{"formula": "AlSb", "sg": "F-43m", "case": "electrons", "xc": "HSE06 + SOC", "Seebeck coefficient at 900 K (doping 1e+18 per cm³) [μV/K]": -687, "Seebeck coefficient at 900 K (doping 1e+19 per cm³) [μV/K]": -490, "Seebeck coefficient at 900 K (doping 1e+20 per cm³) [μV/K]": -297, "Seebeck coefficient at 900 K (doping 1e+21 per cm³) [μV/K]": -142}